Simulation summary

Q: What does r2SCAN+rVV10 give for initially bare W(110), after adsorbing 3.5 N per nm² (0.85 nm² cell) (remark: from a provisional projection)?
A: The mean ICOHP of the intact back bonds to W before the modification (surface W bonded to 1 N of the added atoms) is -2.60 eV and the mean ICOHP of the intact back bonds to W after the modification (surface W bonded to 1 N of the added atoms) is -2.36 eV.